First-principles data

Pd2CuIn4 intermetallic [R-3m]; r2SCAN; average volume per atom 20.7 Å3/atom
Sc4CoRh3 intermetallic [P4/mmm]; r2SCAN; average volume per atom 16.3 Å3/atom
lithium manganese ruthenium oxide Li2MnRuO6 [C2]; r2SCAN+U; average volume per atom 10.4 Å3/atom
Ti2ZnGa3 intermetallic [Cmmm]; r2SCAN; average volume per atom 15.2 Å3/atom
platinum iridium telluride Pt3IrTe8 [C2/m]; r2SCAN+rVV10; average volume per atom 24.9 Å3/atom
PaCu6O8Cl [Fm-3m]; r2SCAN; average volume per atom 12.6 Å3/atom
LaAg2Zn2 [I4/mmm]; r2SCAN; average volume per atom 20.8 Å3/atom
MnNiGa2 intermetallic [P4/mmm]; r2SCAN; average volume per atom 12.9 Å3/atom
Sc5Ge4 [C2/m]; r2SCAN; average volume per atom 19.7 Å3/atom
Y3Co3Ga8 intermetallic [Immm]; r2SCAN; average volume per atom 17.0 Å3/atom
CuCd2(AsO4)2 [P-1]; r2SCAN+U; average volume per atom 13.6 Å3/atom
lanthanum magnesium iridium oxide La2MgIrO6 [P21/c]; r2SCAN; average volume per atom 12.4 Å3/atom
Zr3Pd2PtIn3 intermetallic [P-62m]; r2SCAN; average volume per atom 19.6 Å3/atom
HfPd5 intermetallic [Cmmm]; r2SCAN; average volume per atom 15.6 Å3/atom
SrAg2Al intermetallic [Pnma]; r2SCAN; average volume per atom 23.0 Å3/atom
rubidium strontium indium chloride RbSrInCl6 [P-31c]; r2SCAN+rVV10; average volume per atom 32.6 Å3/atom